Calculated properties

Compound  Symmetry  Theory  Result
Rb2MgHF3  Immm  r²SCAN  electron density-of-states effective mass 0.80 m_0; effective density of states at the conduction band edge at 300 K 1.8e+19 per cm³; energy difference between the first and second conduction bands 1.26 eV; valence-band hole effective mass 2.5 m_0; valence-band density-of-states effective mass 4.7 m_0; 300 K effective density of valence-band states N$_V$ 2.5e+20 per cm³
NiCo$_2$Te$_6$  P$\bar{3}$1m  r2SCAN+rVV10  Ni 3d projected DOS at the Fermi level (states/eV per Ni atom) 0.22; Co 3d projected DOS at the Fermi level (states/eV per Co atom) 0.37; Te 5s projected DOS at the Fermi level (states/eV per Te atom) 0.011; Te 5p projected DOS at the Fermi level (states/eV per Te atom) 0.38